1. [Bi(C2H8N2)(H2O)5]³⁺ + C2H8N2 ⇌ [Bi(C2H8N2)2(H2O)4]³⁺ + H2O in water, ligand, in any protonation state: ethylenediamine: r2SCAN-D4/SMD//B3LYP-D4 with no outer waters (remark: the same calculation in ωB97M-V/SMD missed its lab check; the method's mean absolute error on like measurements is 10.1 log units) log10 of the stability constant at 25 °C 10.1
2. C2H8N2 binding to [Sn(H2O)5]²⁺ in water (giving [Sn(C2H9N2)(OH)(H2O)3]²⁺ + H2O), ligand, in any protonation state: ethylenediamine: ωB97M-V/SMD//B3LYP-D4 with no outer waters (remark: this method missed its lab check; the method's mean absolute error on like measurements is 9.3 log units) log10 of the stability constant at 25 °C 11.2, ΔrG° at 25 °C -63.7 kJ/mol
3. complexation reaction [Y(H2O)8]³⁺ + C2H6O7P2²⁻ = [Y(C2H6O7P2)(H2O)6]⁺ + 2 H2O in water, ligand, in any protonation state: 1-hydroxyethane-1,1-diphosphonate: ωB97M-V/SMD//B3LYP-D4 with 12 explicit outer waters (remark: this method missed its lab check; the method's mean absolute error on like measurements is 2.5 log units) log10 of the stability constant at 25 °C 8.2, ΔrG° at 25 °C -46.7 kJ/mol
4. the aqueous equilibrium [Mn(SO4)(H2O)5] + SO4²⁻ ⇌ [Mn(SO4)2(H2O)4]²⁻ + H2O, ligand, in any protonation state: sulfate: PBE0-D3(BJ)/SMD//B3LYP-D4 with no outer waters (remark: the same calculation in ωB97M-V/SMD missed its lab check; the method's mean absolute error on like measurements is 10.0 log units) log10 of the stability constant at 25 °C 7.7